* trigonal ZnHgSSe (space group P3m1, trigonal), Zn_Hg^{0} (site 4 of 4), simulation box of 48 atoms: PBE average displacement of first-nearest-neighbor atoms away from the defect site -0.184 Å, largest host-atom relaxation distance 0.210 Å
* monoclinic MgH4O2Cl2 (space group C2/m, monoclinic), v_H^{0}, simulation box of 36 atoms: PBE average displacement of first-nearest-neighbor atoms away from the defect site 0.558 Å, largest host-atom relaxation distance 0.703 Å